First-principles data

rev-vdW-DF2 run on H2* on H-precovered Rh(111), 7.9 H nm⁻², surface cell area 1.01 nm² finished: net Bader charge on the adsorbate = 0.03 e, work function change on adsorption = -0.20 eV, highest harmonic wavenumber of the adsorbate = 2383 cm-1
DFT-PBEsol run on interstitial F in a stack of amorphous HfO2 and amorphous SiO2 between TiN(001) electrodes with 1.7 more O per nm², 1.8 Å from the electrode's outer plane at interface 1 (with the amorphous HfO2), 8.6×10¹³ per cm² (remark: one site in one model; includes a wider rearrangement of the stack; not checked against measurements) finished: formation energy at the electrode's Fermi level (against F2 molecules) = -3.08 eV
HSE06 on r2SCAN+rVV10 geometries run on Al,Ta:Hf0.5Zr0.5O2, orthorhombic Pbcn, 12.5% Al + 12.5% Ta on cation sites, relaxed lattice parameters and positions (zero stress), one Hf12Zr12Al4Ta4O64 SQS, no configurational averaging (remark: not checked against measurements) finished: highest filled level relative to the polar Pca21 phase's (aligned at the anions) = -0.20 eV, lowest empty level relative to the polar Pca21 phase's (aligned at the anions) = -0.07 eV
r2SCAN+rVV10 run on h-BN-like AlN constrained to flat layers with 16.7% cation-site Sc forming continuous columns along [0001], unstrained Al40Sc8N48 supercell (remark: the same calculation in HSE06 missed its lab check) finished: calculated band gap (counting any defect levels) = 2.2 eV
RPBE//rev-vdW-DF2 run on CuAl (space group C2/m), (110) surface, outer planes as cut: Cu/Cu/Al/Cu at depths of 0.0/0.4/0.6/1.0 Å, axes: 12.1 × 4.1 × 6.9 Å (remark: not checked against measurements) finished: surface energy (at mid-range chemical potentials) = 1.5 J/m2
r2SCAN-D4//ωB97X-D3(BJ) run on gas-phase dissociation Mo(CO)4(CNMe) → Mo(CO)4 + CNMe, CNMe: methyl isocyanide (remark: not checked against measurements) finished: bond dissociation energy at 0 K = 1.89 eV
LAK on r2SCAN geometries run on a-InGaZnO4 at a low density of 5.24 g/cm³, O atom (bonded to 1 In and 2 Ga; 2.54 Å from the defect) at an O vacancy (charge +2; the missing O was bonded to 2 Ga and 1 Zn; nearest metals Zn at 2.8 Å, Ga at 3.0 Å, Ga at 3.1 Å, Ga at 3.1 Å and Zn at 3.1 Å) (remark: such values missed their lab check; a learned potential made the glass; includes a lasting rearrangement of the glass) finished: quadrupole coupling C_Q of ¹⁷O = 3.87 MHz
r2SCAN+rVV10 run on N2O adsorbed on amorphous HfO2 with 6.7 OH per nm², coverage 0.84 per nm², intact (remark: one small patch, and a learned potential made the glass) finished: net Bader charge on the adsorbate = -0.02 e, vacuum level shift on adsorption = -0.05 eV